Computed values

HSE predicts that Mg on Al's site in theta-Al2O3 (space group C2/m) (charge 0, spin 1/2, on the Al site with 6 O at a mean 1.93 Å, about C1 symmetry, nucleus: O with 3 Al at 1.77 to 1.87 Å, 2.64 Å from the atom with the most spin) (remark: HSE06, which gave the structure, may spread the hole too far) has a ¹⁷O A_iso of -9.44 MHz, a ¹⁷O anisotropic hfi parameter (A∥ − a)/2 of -9.30 MHz, an eQV_zz/h at the ¹⁷O nucleus of 3.82 MHz, an asymmetry parameter η of 0.39, a net spin within the atom's Voronoi cell of 0.051 electrons and a local s-channel spin population (PAW-sphere projection) of 0.002 electrons.